Computed values

Task: estimate the r2SCAN+SOC result for Ag2ZnPbTe4 [I-42m] (at 3 GPa).
Answer: atomic volume 31.0 A^3/atom

Task: estimate the DFT-r2SCAN result for CaMg3Rh4N4 [I4/mmm].
Answer: atomic volume 13.2 A^3/atom

Q: What does PET-OMAD-S (machine-learned potential) give for MgY3Ga2 [P4/mmm]?
A: The atomic volume is 23.3 A^3/atom.

Task: estimate the MACE-MPA-0 (machine-learned potential) result for Y2InSc3O6 [C2/m].
Answer: atomic volume 16.9 A^3/atom

Q: What does SevenNet-l3i5 (machine-learned potential) give for RbSr2O6I [R-3]?
A: The atomic volume is 17.3 A^3/atom.

Q: What does DFT-PBEsol give for WRuIr2 [Ama2]?
A: The atomic volume is 14.1 A^3/atom.

Q: What does PBEsol+D3 give for ordered In0.5Ga0.25Al0.25P [R3m]?
A: The atomic volume is 22.8 A^3/atom.

Task: estimate the PET-OMat-S (machine-learned potential) result for CdHg2SeTe2 [P3m1].
Answer: atomic volume 34.7 A^3/atom

Q: What does DFT-r2SCAN give for Ca5NbO6 [C2/m] (-1.2% uniaxial strain along [100])?
A: The atomic volume is 12.9 A^3/atom.

Q: What does r2SCAN+D3(BJ) give for BaVAsO6 [P312]?
A: The atomic volume is 13.6 A^3/atom.

Q: What does rSCAN give for Cr3MnGa2 [P4mm]?
A: The atomic volume is 12.0 A^3/atom.

Q: What does DFT (LDA) give for HfPd5Zn [P4/mmm]?
A: The atomic volume is 15.3 A^3/atom.